Simulation summary

## P replacing Rh at the coincidence interface of RhAl(110) with O-terminated α-quartz SiO₂(0001), most stable site, one solute atom per 1.25 nm², matched at 10:6 surface cells, rotated by 0°, SiO2 strained by 0.9% and -1.1%
r²SCAN results
remark: an idealized interface, with no sites tried inside the SiO2; the partner has distorted
shortest P-Rh distance from the solute: 2.39 Å
shortest P-Al distance from the solute: 2.79 Å
Bader charge of the P solute: -0.27 e
Voronoi volume of the P solute: 16.0 Å³